Formula	Case	Functional	Remark	Result
Ru(0001) (clean surface)	reaction RuO4 → RuO3* + O* at a full inhibitor layer of aniline (bound by aniline → C6H6N* + ½ H2; 1.9 per nm²), 1.57 nm² periodic slab, gas held at 10 Pa	transition-state theory on rev-vdW-DF2//r2SCAN+rVV10	not checked against measurements; an upper limit; with estimated vibrations	log10 of the net rate per site in s⁻¹, ignoring competing reactions (150 °C) 4.3; log10 of the net rate per site in s⁻¹, ignoring competing reactions (250 °C) 4.3; log10 of the net rate per site in s⁻¹, ignoring competing reactions (350 °C) 4.2
methylated amorphous SiO2 (a model of SiOCH), with 2.8 Si-CH3 and 1.4 OH per nm²	reaction CF3COOH → O2CCF3* + H* (opening one of the surface's Si-O bonds), 1.45 nm² cell, gas at 10 Pa	transition-state theory on HSE06-D3(BJ)//r2SCAN+rVV10	r2SCAN+rVV10 missed its lab check on sticking probabilities; one patch of a glass that a learned potential made; the product can fall back, so it assumes a further step that takes 1 s; the slab may have a lower form; with estimated vibrations	log10 of the net rate per site in s⁻¹, ignoring competing reactions (150 °C) -16.7; log10 of the net rate per site in s⁻¹, ignoring competing reactions (250 °C) -16.3; log10 of the net rate per site in s⁻¹, ignoring competing reactions (350 °C) -16.0; log10 of the net rate per site in s⁻¹, ignoring competing reactions (450 °C) -15.7
a-HfO2 (6.7 OH/nm²)	reaction C6H6N* + H* → aniline at a full inhibitor layer of aniline (bound by aniline + OH* → C6H6N* + H2O; 4.2 per nm²), 1.19 nm² supercell	transition-state theory on ωB97M-V//r2SCAN+rVV10	r2SCAN+rVV10 missed its lab check on layers' densities and losses; a higher saddle may lie on the way; an unconfirmed saddle; one patch of a glass that a learned potential made; other bonds change too; the loss may only thin the layer; with estimated vibrations	log10 of the net rate per site in s⁻¹, ignoring competing reactions (150 °C) 0.3; log10 of the net rate per site in s⁻¹, ignoring competing reactions (250 °C) 3.7; log10 of the net rate per site in s⁻¹, ignoring competing reactions (350 °C) 6.0; log10 of the net rate per site in s⁻¹, ignoring competing reactions (450 °C) 7.6
a-Al2O3 (7.2 OH/nm²)	reaction FC6H4NH2* → FC6H4NH2 at a full inhibitor layer of FC6H4NH2 (bound by FC6H4NH2 + OH* → C6H5NF* + H2O; 3.6 per nm²), 1.11 nm² supercell	transition-state theory on r2SCAN+rVV10	this method missed its lab check on layers' densities and losses; no saddle was found; one patch of a glass that a learned potential made; the loss may only thin the layer; the slab has a lower form; with estimated vibrations	log10 of the net rate per site in s⁻¹, ignoring competing reactions (150 °C) 2.4; log10 of the net rate per site in s⁻¹, ignoring competing reactions (250 °C) 5.6; log10 of the net rate per site in s⁻¹, ignoring competing reactions (350 °C) 7.7; log10 of the net rate per site in s⁻¹, ignoring competing reactions (450 °C) 9.2
Cu2O(100) with 5.6 bridging OH per nm² (a model of copper's native oxide)	reaction O-H* + HfCp2Cl2 → O-Hf(C5H5)2Cl* + HCl (HfCp2Cl2 = dichlorobis(cyclopentadienyl)hafnium), 1.43 nm² cell, gas at 10 Pa	transition-state theory on r2SCAN+rVV10	this method missed its lab check on sticking probabilities	log10 of the net rate per site in s⁻¹, ignoring competing reactions (150 °C) 4.1; log10 of the net rate per site in s⁻¹, ignoring competing reactions (250 °C) 4.0; log10 of the net rate per site in s⁻¹, ignoring competing reactions (350 °C) 3.6; log10 of the net rate per site in s⁻¹, ignoring competing reactions (450 °C) 3.0
a-Si3N4 with an areal density of 4.3 per nm² for NH2 and 4.3 per nm² for NH	reaction N-H* + Ta(NMe2)5 → N-Ta(NMe2)4* + HNMe2 (Ta(NMe2)5 = pentakis(dimethylamido)tantalum), 1.16 nm² periodic slab, gas held at 10 Pa	transition-state theory on ωB97M-V//r2SCAN+rVV10	r2SCAN+rVV10 missed its lab check on sticking probabilities; its edge-sharing tetrahedra may be unusually reactive; one patch of a glass that a learned potential made; the slab has a lower form	log10 of the net rate per site in s⁻¹, ignoring competing reactions (150 °C) 2.3; log10 of the net rate per site in s⁻¹, ignoring competing reactions (250 °C) 1.2; log10 of the net rate per site in s⁻¹, ignoring competing reactions (350 °C) 0.4; log10 of the net rate per site in s⁻¹, ignoring competing reactions (450 °C) -0.1
Co(0001) (clean surface)	reaction CoCp2 → Co(C5H5)* + C5H5* (CoCp2 = bis(cyclopentadienyl)cobalt) at a full inhibitor layer of (dimethylamino)trimethylsilane (bound by SiMe3(NMe2) → SiC5H14N* + ½ H2; 2.0 per nm²), less one molecule per cell,, 1.47 nm² periodic slab, gas held at 10 Pa	transition-state theory on r2SCAN+rVV10	not checked against measurements; from a constrained structure, not a true saddle; the inhibitors move aside, over an unknown barrier; with estimated vibrations	log10 of the net rate per site in s⁻¹, ignoring competing reactions (150 °C) -2.6; log10 of the net rate per site in s⁻¹, ignoring competing reactions (250 °C) -2.1; log10 of the net rate per site in s⁻¹, ignoring competing reactions (350 °C) -2.0
W(110) (clean surface)	reaction Hf(NMe2)4 → Hf(NMe2)3* + NMe2* (Hf(NMe2)4 = tetrakis(dimethylamido)hafnium) at a full inhibitor layer of methanesulfonic acid (bound by MeSO3H → CH3SO3* + ½ H2; 6.1 per nm²), 1.48 nm² periodic slab, gas held at 10 Pa	transition-state theory on r2SCAN+rVV10	not checked against measurements; an inhibitor lifts off the surface, over an unknown barrier; from a constrained structure, not a true saddle; includes a rearrangement of the surface; the final products' energy is unknown; the inhibitors move aside, over an unknown barrier; with estimated vibrations	log10 of the net rate per site in s⁻¹, ignoring competing reactions (150 °C) -44.1; log10 of the net rate per site in s⁻¹, ignoring competing reactions (250 °C) -37.0; log10 of the net rate per site in s⁻¹, ignoring competing reactions (350 °C) -32.2
Mo(110) (clean surface)	reaction AlMe3 → AlMe2* + Me* (AlMe3 = trimethylaluminium), 1.12 nm² periodic slab, gas held at 10 Pa	transition-state theory on r2SCAN+rVV10	this method missed its lab check on sticking probabilities; a lower path may exist; a lower, reacted state exists	log10 of the net rate per site in s⁻¹, ignoring competing reactions (150 °C) 4.5; log10 of the net rate per site in s⁻¹, ignoring competing reactions (250 °C) 4.4; log10 of the net rate per site in s⁻¹, ignoring competing reactions (350 °C) 4.4; log10 of the net rate per site in s⁻¹, ignoring competing reactions (450 °C) 4.1
disordered RuO2 layer on Ru(0001), with 3.8 OH per nm² (a model of ruthenium's native oxide)	reaction Hacac → acac* + H* (by O-H scission; Hacac = acetylacetone (enol)), 1.57 nm² cell, gas at 10 Pa	transition-state theory on rev-vdW-DF2//r2SCAN+rVV10	this method missed its lab check on sticking probabilities; a lower path may exist; its electronic state is in doubt; one patch of a glass that a learned potential made; the product can fall back, so it assumes a further step that takes 1 s	log10 of the net rate per site in s⁻¹, ignoring competing reactions (150 °C) -4.6; log10 of the net rate per site in s⁻¹, ignoring competing reactions (250 °C) -6.6; log10 of the net rate per site in s⁻¹, ignoring competing reactions (350 °C) -7.9; log10 of the net rate per site in s⁻¹, ignoring competing reactions (450 °C) -8.8
bare TiN(100) slab	reaction [C4H9O3P]H* + Mo(NtBu)2(NMe2)2 → [C4H9O3P]Mo(NtBu)2(NMe2)* + HNMe2 (Mo(NtBu)2(NMe2)2 = bis(tert-butylimido)bis(dimethylamido)molybdenum) at a full inhibitor layer of butylphosphonic acid (bound by BuPO3H2 → PC4H10O3* + ½ H2; 5.6 per nm²), less one molecule per cell,, 1.78 nm² periodic slab, gas held at 10 Pa	transition-state theory on optB88-vdW//r2SCAN+rVV10	not checked against measurements; from a constrained structure, not a true saddle; the final products' energy is unknown; with estimated vibrations	log10 of the net rate per site in s⁻¹, ignoring competing reactions (150 °C) -49.5; log10 of the net rate per site in s⁻¹, ignoring competing reactions (250 °C) -41.5; log10 of the net rate per site in s⁻¹, ignoring competing reactions (350 °C) -36.0